| Crystal | System | Theory | Remark | Trap energy ET − EV for the +1/0 transition, with EV of 4H-SiC [eV] |
|---|---|---|---|---|
| N-on-O substitutional center near the interface of SiO2 with the polar basal planes of 4H-SiC | 0.9 Å into the amorphous SiO2 from interface 1, the Si face (0001) of 4H-SiC against SiO2, site bonded to 2 Si | r2SCAN meta-GGA | one site in one model; one charge is only metastable; its rebonding leaves an atom further out short of a bond; the same calculation in HSE06 missed its lab check | -0.56 |